compound  symmetry  case  method  remark  result
Pd2 Sn1 Ti2  R-3m, no. 166  (0001) slab, 4.7 Å film  HSE06  -  net spin moment 0.41 μ_B/atom
CdSiP₂ chalcopyrite  -  Ta on the Cd site (Ta_Cd), 1 in 10  PBEsol  -  ΔE_sub 1.96 eV
ordered Cd₀.₂Zn₀.₈Se₀.₄Te₀.₆  R3m, no. 160  -  Stillinger-Weber (force field)  -  G_VRH 24.61 GPa; polycrystalline Young's modulus (Hill) 65.03 GPa; elastic modulus C11 99.67 GPa; elastic modulus C12 46.85 GPa; elastic modulus C13 39.88 GPa; elastic modulus C33 94.34 GPa
ordered Sr₀.₅Ca₀.₅IrSi  P4mm, no. 99  Co on the Ir site (Co_Ir), 1 in 8  r2SCAN  -  a-axis lattice constant 4.068 Å; lattice constant c 8.009 Å; avg. dopant–NN distance (4 neighbors) 2.328 Å; change in average atomic volume -0.055 %
Ba3 Mo1 O9 Ti2  P-3m1, no. 164  neutral O vacancy (V_O) (next to 2 Ti), 30-atom cell  r2SCAN  -  near-Fermi-level density of states (DOS, window half-width ≈ 0.4 eV) 0.365 states/eV per atom
Ta2W2MoS10  Cm  sheet, 1 layer  optB88-vdW  -  calculated bandgap energy 0.16 eV
Ti3Ir  Fm-3m  (110) surface, 4.4 Å film  rev-vdW-DF2  -  vacuum work function 4.19 eV
Hf1 S2 Se2 Sn1  P-3m1, no. 164  Bi on the Sn site (Bi_Sn), 1 in 4  SevenNet-l3i5+D3(BJ) (machine-learned potential)  -  ΔE_sub 0.84 eV
As2 Cr1 La1  -  (11-20) thin film, about 8 Å thick (on the ordered crystal's own axes)  LDA  -  net spin moment 0.72 μ_B/atom
Au6 Pd1 Sn1  P-6m2, no. 187  neutral antisite Pd on the Au sublattice (Pd_Au) (site 2 of 2), 24-atom cell, from the pure elements  r2SCAN  -  formation enthalpy -0.44 eV
Fe1 Ga3  P4₂/mnm, no. 136  Nb on the Fe site (Nb_Fe), 1 in 8  PBEsol  doubtful: the moment doesn't fit the electron count, so bands are partly filled on this k-mesh  total spin moment m_s of the cell 0.631 μB; largest on-site spin moment 0.300 μB
Zr2TiAl3  P63/mmc  (10-10) surface, 9.3 Å film  PBEsol  -  surface energy γ 1.74 J/m^2
Heusler NbCo2Al  Fm-3m  neutral Nb-on-Co antisite, 32-atom cell  HSE03  -  near-Fermi-level density of states (DOS, window half-width ≈ 0.4 eV) 0.267 states/eV per atom; total spin moment m_s of the cell 12.01 μB; largest on-site spin moment 1.421 μB
PbSbO2I  -  (110) film, about 11 Å thick (on the ordered crystal's own axes), with Br for the outermost I  PBEsol  -  valence band maximum below the vacuum level 5.86 eV
Ba2Pt6GaGe  R-3m  -  r²SCAN+D3(BJ)-ATM  -  near-Fermi-level density of states (DOS, window half-width ≈ 0.4 eV) 0.366 states/eV per atom
Br6 Cs2 Tc1  Fm-3m, no. 225  (110) slab, 14.8 Å film  r2SCAN  -  surface energy γ 0.13 J/m^2
As1 Ga4 N2 Sb1  P-4m2, no. 115  Te on the Sb site (Te_Sb), 1 in 4  LDA  doubtful  near-Fermi-level density of states (DOS, window half-width ≈ 0.4 eV) 0.187 states/eV per atom
Cl2 La2 Pb1  P-3m1, no. 164  neutral antisite Cl on the Pb sublattice (Cl_Pb), 30-atom cell  HSE12  doubtful: the moment doesn't fit the electron count, so bands are partly filled on this k-mesh  calculated largest gap near E_F 0.315 eV; calculated ε(lowest unoccupied) − ε(highest occupied) 0.000 eV; total spin moment m_s of the cell 1.5 μB; largest on-site spin moment 0.114 μB
Ge4 S5 Sn2 Te1  Pm, no. 6  -  HSE06  -  calculated bandgap energy 0.36 eV
Ba2CaRuO6  Fm-3m  (110) surface, 11.7 Å film  r2SCAN  not the ground state  vacuum work function 4.32 eV
Zr3SeTe5  P3m1  neutral Te vacancy (site 5 of 5), 36-atom cell, from the pure elements  MACE-MPA-0 (machine-learned potential)  doubtful: it includes the strain energy of another functional's geometry  formation enthalpy 2.12 eV
Mo2 Nb5 Ta1 W4  I4mm, no. 107  -  MACE-MPA-0 (machine-learned potential)  -  polycrystalline transverse sound velocity 2.524 km s⁻¹; Θ_D (elastic) 329.1 K
ScAgGa  P-6m2  neutral Sc vacancy, 36-atom cell, from the pure elements  r²SCAN+SOC  -  formation enthalpy 2.46 eV
Al1 Se2 Y3  Immm, no. 71  (001) slab, 19.0 Å film  PBEsol  -  vacuum work function 2.87 eV